{"compound": "B2 ScCu", "space_group": "Pm-3m", "method": "r2SCAN", "compression modulus [GPa]": 96}
{"compound": "trigonal MnCo2Ge2", "space_group": "P-3m1, No. 164", "method": "r2SCAN", "compression modulus [GPa]": 133}
{"compound": "MnV4O5", "space_group": "C2/m", "method": "r²SCAN+U", "compression modulus [GPa]": 175}
{"compound": "tetragonal ordered Mn4In0.5Ga0.5", "space_group": "I4/mmm, No. 139", "method": "r2SCAN", "compression modulus [GPa]": 78}
{"compound": "rhombohedral Ba4Ni2ScRuO12", "space_group": "R3m, No. 160", "method": "r²SCAN+U", "compression modulus [GPa]": 123}
{"compound": "Mo2GaB2", "space_group": "Cmmm", "method": "r2SCAN", "compression modulus [GPa]": 250}
{"compound": "MgFe2ZnGe2", "space_group": "P4/nmm", "method": "r2SCAN", "compression modulus [GPa]": 96}
{"compound": "tetragonal Li8FeCo7Ge8", "space_group": "P-4m2, No. 115", "method": "r2SCAN", "compression modulus [GPa]": 57}
{"compound": "orthorhombic Mn3SiO8", "space_group": "Pmc21, No. 26", "method": "r²SCAN+U", "compression modulus [GPa]": 163}
{"compound": "rhombohedral HoAgO2", "space_group": "R-3m, No. 166", "method": "r2SCAN", "compression modulus [GPa]": 121}
{"compound": "monoclinic YSbO4", "space_group": "P2/c, No. 13", "method": "r2SCAN", "compression modulus [GPa]": 121}
{"compound": "monoclinic Ag4TeO5", "space_group": "C2/c, No. 15", "method": "r2SCAN", "compression modulus [GPa]": 66}
{"compound": "orthorhombic Ir3WO8", "space_group": "Immm, No. 71", "method": "r2SCAN", "compression modulus [GPa]": 285}
{"compound": "cubic radium iodide (RaI2)", "space_group": "Fm-3m, No. 225", "method": "r2SCAN", "compression modulus [GPa]": 20}
{"compound": "monoclinic SrAcFePaO6", "space_group": "Pc, No. 7", "method": "r²SCAN+U", "compression modulus [GPa]": 123}
{"compound": "SrMg2H6", "space_group": "P4/mmm", "method": "r2SCAN", "compression modulus [GPa]": 44}
{"compound": "orthorhombic Na2NiBr4", "space_group": "Pbam, No. 55", "method": "r2SCAN", "compression modulus [GPa]": 27}
{"compound": "triclinic K2Cd4MnO4(ClO4)(OH)8", "space_group": "P1, No. 1", "method": "r2SCAN", "compression modulus [GPa]": 31}
{"compound": "rhombohedral Mg5I2O12", "space_group": "R-3, No. 148", "method": "r2SCAN", "compression modulus [GPa]": 136}
{"compound": "Co2Fe6VO8(PO4)3", "space_group": "P1", "method": "r²SCAN+U", "compression modulus [GPa]": 136}
{"compound": "rock-salt manganese(II) oxide", "space_group": "Fm-3m, No. 225", "method": "r²SCAN+U", "compression modulus [GPa]": 161, "expt.": "bulk modulus = 147.27 GPa (rock salt, 296 K, adiabatic, pulse ultrasonics)"}
{"compound": "tetragonal MoMnFe", "space_group": "P4122, No. 91", "method": "r2SCAN", "compression modulus [GPa]": 153}
{"compound": "cubic Pd3Se4", "space_group": "Fd-3m, No. 227", "method": "r2SCAN", "compression modulus [GPa]": 96}
{"compound": "rhombohedral BaPd6TiSe2S6", "space_group": "R-3, No. 148", "method": "r2SCAN", "compression modulus [GPa]": 101}